NaBaScWO6 (F-43m); vdW-DF2 (remark: doubtful); harmonic average of the effective mass of holes over crystal directions: 1.706 m_0
Ga$_{2}$ZnGeO$_{6}$ (#146); MN15-L; harmonic average of the effective mass of holes over crystal directions: 1.865 m_0
Fr$_{2}$CsI$_{3}$Cl$_{6}$ (#12); DFT-PBEsol (remark: doubtful); harmonic average of the effective mass of holes over crystal directions: 1.361 m_0
LuScO$_{3}$ (#11); AM05; harmonic average of the effective mass of holes over crystal directions: 1.030 m_0
Be$_{4}$SO$_{3}$ (#8); DFT (r2SCAN) (remark: doubtful); harmonic average of the effective mass of holes over crystal directions: 0.491 m_0
InGa$_{2}$AlSb$_{4}$ (#82); PBEsol+D3(BJ) (remark: doubtful: the gap is so narrow that the bands may be inverted); harmonic average of the effective mass of holes over crystal directions: 0.044 m_0
CsK$_{2}$F$_{3}$ (#164); DFT (r2SCAN) (remark: doubtful); harmonic average of the effective mass of holes over crystal directions: 4.061 m_0
Al5PAsSb3 (R3m); DFT (r2SCAN); harmonic average of the effective mass of holes over crystal directions: 0.250 m_0
AgInGa$_{4}$Te$_{4}$Se$_{4}$ (#111); DFT-PBEsol; harmonic average of the effective mass of holes over crystal directions: 0.163 m_0; modulus of rigidity (Hill average): 16.76 GPa; Hill-averaged Young's modulus: 43.43 GPa; elastic constant C$_{11}$: 58.26 GPa; elastic constant C$_{12}$: 42.15 GPa; elastic constant C$_{13}$: 23.22 GPa
Li2ReBr2Cl4 (P-1); r²SCAN+rVV10 (remark: not the ground state; doubtful); harmonic average of the effective mass of holes over crystal directions: 1.646 m_0
cubic perovskite CsHgF$_{3}$ (#221); DFT-PBEsol (remark: doubtful); harmonic average of the effective mass of holes over crystal directions: 0.848 m_0
HfSiGe$_{2}$O$_{8}$ (#12); AM05; harmonic average of the effective mass of holes over crystal directions: 1.584 m_0